With HSE06, we obtain for Cr3Si-type PtV3 a DOS within ~0.4 eV of EF of 0.790 states/eV per atom. Calculations on antimony replacing calcium (SbCa) in calcium silver tantalum sulfide (CaAgTaS4) (Cmcm) (1 in 4) with SevenNet-0 (machine-learned potential) yield a substitution energy of 4.14 eV. With r2SCAN, we obtain for a neutral chlorine vacancy (VCl) (site 1 of 3) in lanthanum cobalt chloride (La4CoCl5) (C2/m) (30-atom cell, from the pure elements) a formation energy E_f of 4.56 eV. With r2SCAN, we obtain for intermetallic BaPd2Au (R-3m) a formation energy from the elements of -0.57 eV/atom. Calculations on sodium thallium manganese chloride (NaTl2MnCl6) (I4/m) with SCAN+rVV10 yield a largest on-site spin moment of 3.765 μ_B. Calculations on ordered LaAl0.75In0.25Se2 (Cm) with TM (remark: doubtful: it includes the strain energy of another functional's geometry) yield a ΔE_mix vs. Pmc21 LaInSe2 and Pmc21 LaAlSe2 of 2.652 meV/atom. With HSE06, we obtain for InAl2P2As (P63mc) an a-axis lattice constant of 4.001 Å, a lattice parameter c of 19.85 Å, a crystal density of 3.689 g/cm^3, a mean nearest-neighbour distance of 2.436 Å and a shortest interatomic distance d_min of 2.384 Å. Calculations on gallium replacing boron (GaB) in scandium chromium iridium boride (Sc2CrIr5B2) (P4/mbm) (1 in 8) with r2SCAN yield a DOS within ~0.4 eV of EF of 0.381 states/eV per atom, a spin polarisation in the vicinity of the Fermi level of 53.54 %, a total spin magnetic moment of the cell of 11.43 μ_B and a largest on-site spin moment of 2.814 μ_B. With r2SCAN+rVV10, we obtain for the (001) surface of Zr2NiGe2 (C2/m) (8.5 Å film) a work function φ of 3.76 eV. With HSE06, we obtain for MoCrY2CSi2 (Cm) a DOS within ~0.4 eV of EF of 0.241 states/eV per atom. With HSE06, we obtain for Cr2La2CSi2 (I4/mmm) a calculated band-gap energy of 0.00 eV. With r2SCAN+D3(BJ), we obtain for tungsten titanium molybdenum sulfide (WTiMo2S8) (Imm2) an a-axis lattice constant of 3.194 Å, a unit-cell parameter b of 24.40 Å and a lattice parameter c of 5.579 Å. Calculations on As substituting for Mn in B2 NiMn (Pm-3m) (1 in 16) with r2SCAN+rVV10 (remark: doubtful: it includes the strain energy of another functional's geometry) yield a substitution energy of 0.73 eV. With r2SCAN+SOC, we obtain for gallium replacing germanium (GaGe) in scandium silver germanide (ScAgGe) (P-6m2) (1 in 12) a DOS within ~0.4 eV of EF of 0.255 states/eV per atom. Calculations on neutral interstitial sulfur (S_i) in Sn3TiS6Se2 (P-3m1) (36-atom cell) with r2SCAN yield a calculated width of the largest electronic gap close to EF of 0.254 eV and a calculated E_LUMO − E_HOMO of 0.254 eV. Calculations on In3PAs2 (Imm2) with PBEsol yield a bulk modulus K of 59 GPa. With PBEsol, we obtain for ordered Mg0.25Zn0.75Se0.75Te0.25 (R3m) a V/N of 24.7 Å³/atom. With r2SCAN, we obtain for a neutral oxygen vacancy (VO) (next to 1 In and 1 Sb) in InBa3Sb2O9 (P-3m1) (45-atom cell) a DOS within ~0.4 eV of EF of 0.063 states/eV per atom. Calculations on platinum replacing gold (PtAu) in intermetallic HfAu2Al (Fm-3m) (1 in 16) with vdW-DF2 (remark: doubtful) yield a substitution energy of -1.35 eV. Calculations on a (100)-oriented slab of intermetallic Ca2Ir2In (about 10 Å thick (on the ordered crystal's own axes), with Ba for the outermost Ca) with PBEsol yield a DOS within ~0.2 eV of EF of 0.594 states/eV per atom. With vdW-DF-C09, we obtain for a neutral phosphorus vacancy (VP) (next to 4 Al) in ordered Ga0.2Al0.8P0.4As0.6 (Imm2) (30-atom cell, from the pure elements) (remark: doubtful: it includes the strain energy of another functional's geometry) a formation energy E_f of 3.98 eV. With r2SCAN, we obtain for the (100) surface of NiAl2 (C2/m) (19.3 Å film) a surface energy σ of 1.15 J/m2. With BLYP, we obtain for gold replacing indium (AuIn) in intermetallic Ti3In (Pm-3m) (1 in 8) a substitution energy of -0.79 eV. With r2SCAN, we obtain for sodium lithium oxide (Na5LiO6) (R32) a hole conductivity effective mass (directional harmonic mean) of 2.890 m₀.